First-principles data

Formula	Symmetry	System	Theory	Sphere-integrated magnetisation of the outermost nickel atoms [Bohr magnetons]	Sphere-integrated magnetisation of the outermost manganese atoms [Bohr magnetons]
Cu₂Mn₃NiO₈	R-3m	(0001) surface plane, terminated by a half layer of Ni over Cu	DFT-r2SCAN	1.31	2.59